When ordered ZnCl1.5Br0.5 [P-6m2] is calculated with PBEsol (remark: doubtful), the average ε_∞ is 4.128.
We ran PBE on CuAu-ordered GaP0.5As0.5 [P-4m2] (+1% equibiaxial strain in (001), other strain components zero) (remark: doubtful) and found that its average ε_∞ is 13.76.
We ran PBEsol on cadmium thiogallate [Fd-3m] (fixed CdIn2S4 cell) (remark: doubtful) and found that its average ε_∞ is 9.460 and its orientationally averaged refractive index in the long-wavelength limit is 3.076. Experiment gives unstrained CdGa2S4 (I-4) an electronic permittivity of 6.2 (along c, 300 K) and a refractive index of 2.3 (single crystal, at 500 nm, in the basal plane).
When CdZn2S2Se [Imm2] (fixed MgZn2S2Se cell) is calculated with PBEsol (remark: doubtful), the average ε_∞ is 6.658 and the orientationally averaged refractive index in the long-wavelength limit is 2.580.
When rock-salt MgS [Fm-3m] is calculated with PBEsol, the average ε_∞ is 5.479. Experiment gives MgS (Fm-3m) an electronic permittivity of 5.1 (rock salt).
We ran PBEsol on CdZn2SSe2 [P3m1] (at 1 GPa) (remark: doubtful) and found that its average ε_∞ is 7.094.
When Al3As2Sb [Imm2] (-2% biaxial strain in the (001) plane) is calculated with PBEsol (remark: doubtful), the average ε_∞ is 10.51.
We ran PBEsol on strontium carbide-I and found that its average ε_∞ is 3.602.